When 1T-HfSe2 [P-3m1, trigonal] (T = 600 K) is calculated with r2SCAN+rVV10, the third-order anharmonic force in classically sampled thermal configurations as a percent of the harmonic force is 25, the Γ_4ph as a percentage of Γ_total for heat-carrying phonons is 11 and the percentage of lattice thermal conductivity from wave-like tunnelling is 2.
When KY2CuS4 (potassium yttrium copper sulfide) [Cmcm, orthorhombic] (T = 600 K) is calculated with r2SCAN, the third-order anharmonic force in classically sampled thermal configurations as a percent of the harmonic force is 29, the Γ_4ph as a percentage of Γ_total for heat-carrying phonons is 21 and the percentage of lattice thermal conductivity from wave-like tunnelling is 15.
We ran r2SCAN on BaZnP2O7 [P-1] (at 300 K) and found that its third-order anharmonic force in classically sampled thermal configurations as a percent of the harmonic force is 13, its Γ_4ph as a percentage of Γ_total for heat-carrying phonons is 15 and its percentage of lattice thermal conductivity from wave-like tunnelling is 16.
We ran r2SCAN on LaInS3 (lanthanum indium sulfide) [Pnma, orthorhombic] (T = 300 K) and found that its third-order anharmonic force in classically sampled thermal configurations as a percent of the harmonic force is 18, its Γ_4ph as a percentage of Γ_total for heat-carrying phonons is 5 and its percentage of lattice thermal conductivity from wave-like tunnelling is 16.
We ran r2SCAN on Ge2MgO5 [P-1, triclinic] (T = 600 K) and found that its third-order anharmonic force in classically sampled thermal configurations as a percent of the harmonic force is 19, its Γ_4ph as a percentage of Γ_total for heat-carrying phonons is 11 and its percentage of lattice thermal conductivity from wave-like tunnelling is 19.
When Sc2WO6 (scandium tungsten oxide) [P42/mnm, tetragonal] (T = 600 K) is calculated with r2SCAN, the third-order anharmonic force in classically sampled thermal configurations as a percent of the harmonic force is 21, the Γ_4ph as a percentage of Γ_total for heat-carrying phonons is 13 and the percentage of lattice thermal conductivity from wave-like tunnelling is 18.
We ran r2SCAN on PbO2 (lead oxide) [C2/m, monoclinic] (T = 300 K) and found that its third-order anharmonic force in classically sampled thermal configurations as a percent of the harmonic force is 17, its Γ_4ph as a percentage of Γ_total for heat-carrying phonons is 8 and its percentage of lattice thermal conductivity from wave-like tunnelling is 3.
When BaLaAgS3 (barium lanthanum silver sulfide) [Pnma, orthorhombic] (T = 600 K) is calculated with r2SCAN+rVV10, the third-order anharmonic force in classically sampled thermal configurations as a percent of the harmonic force is 29, the Γ_4ph as a percentage of Γ_total for heat-carrying phonons is 16 and the percentage of lattice thermal conductivity from wave-like tunnelling is 20.
We ran r2SCAN+U on B4Mn3O12Y [R3, rhombohedral] (T = 600 K) and found that its third-order anharmonic force in classically sampled thermal configurations as a percent of the harmonic force is 19, its Γ_4ph as a percentage of Γ_total for heat-carrying phonons is 10 and its percentage of lattice thermal conductivity from wave-like tunnelling is 38.
We ran r2SCAN+rVV10 on AsSb3Sn2Zn2 [C2, monoclinic] (T = 300 K) and found that its third-order anharmonic force in classically sampled thermal configurations as a percent of the harmonic force is 19, its Γ_4ph as a percentage of Γ_total for heat-carrying phonons is 12 and its percentage of lattice thermal conductivity from wave-like tunnelling is 1.
When InS (indium sulfide) [R3m, rhombohedral] (T = 300 K) is calculated with r2SCAN+rVV10, the third-order anharmonic force in classically sampled thermal configurations as a percent of the harmonic force is 19, the Γ_4ph as a percentage of Γ_total for heat-carrying phonons is 14 and the percentage of lattice thermal conductivity from wave-like tunnelling is 0.00.
When Mn3PS8 [R-3m, rhombohedral] (T = 300 K) is calculated with r2SCAN+rVV10, the third-order anharmonic force in classically sampled thermal configurations as a percent of the harmonic force is 16, the Γ_4ph as a percentage of Γ_total for heat-carrying phonons is 5 and the percentage of lattice thermal conductivity from wave-like tunnelling is 1.
We ran r2SCAN on SSb3Zr5 [P63/mcm, hexagonal] (T = 300 K) and found that its third-order anharmonic force in classically sampled thermal configurations as a percent of the harmonic force is 15, its Γ_4ph as a percentage of Γ_total for heat-carrying phonons is 11 and its percentage of lattice thermal conductivity from wave-like tunnelling is 7.
When Zn2SeS [P3m1] (at 600 K) is calculated with r2SCAN, the third-order anharmonic force in classically sampled thermal configurations as a percent of the harmonic force is 30, the Γ_4ph as a percentage of Γ_total for heat-carrying phonons is 24 and the percentage of lattice thermal conductivity from wave-like tunnelling is 1.
When Cd2SSe2Zn [Cmc21, orthorhombic] (T = 300 K) is calculated with r2SCAN+rVV10, the third-order anharmonic force in classically sampled thermal configurations as a percent of the harmonic force is 23, the Γ_4ph as a percentage of Γ_total for heat-carrying phonons is 24 and the percentage of lattice thermal conductivity from wave-like tunnelling is 2.
We ran r2SCAN on pyrochlore Cd2O7Ta2 (T = 300 K) and found that its third-order anharmonic force in classically sampled thermal configurations as a percent of the harmonic force is 15, its Γ_4ph as a percentage of Γ_total for heat-carrying phonons is 28 and its percentage of lattice thermal conductivity from wave-like tunnelling is 42.